Calculated properties

formula	symmetry	case	functional	defect formation energy [eV]
Al3MoSc2	R-3m	neutral point defect Sc_Al, 24-atom supercell, referenced to the pure elements	PET-MAD-S 1.6 (machine-learned potential)	1.78